Simulation summary

Compound, Symmetry, System, lab value, Functional, Calculated electronic band gap [eV]
YCu4Zn2, "I4/mmm, #139", -, -, DFT-HSE06, 0.00
BiSbGa2O6, Cm, -, -, HLE17, 3.22
CaPtZnAl2, I4mm, "(100) surface, 8.2 Å film", -, DFT-HSE06, 0.00
Co8Al3Si5, "P1, #1", -, -, DFT-PBEsol, 0.00
ordered PtTe0.375Se0.625, "Cm, #8", -, -, rev-vdW-DF2, 0.00
K2AuBr4, "P4/mmm, #123", -, -, rSCAN, 0.00
Hf6PtSe2, P-62m, "(10-10) surface, 19.2 Å film", -, HISS, 0.00
Hf2Zn (100), "I4/mmm, #139", t_film = 9.6 Å, -, DFT-HSE06, 0.00
ZrS2I2, "C2/m, #12", "free-standing 2D crystal, 4 layers thick", -, HISS+SOC, 2.48
dithallium tritelluride (010), "C2/c, #15", t_film = 12.9 Å, bulk Tl2Te3 (C2/c): band gap = 0.7 eV, DFT-HSE06, 1.21
Mn2CoSb, F-43m, "(110) surface, 4.2 Å film", -, PBEsol+SOC, 0.00
Na3Cu3P2Se4S4, P1, -, -, HSEsol, 2.46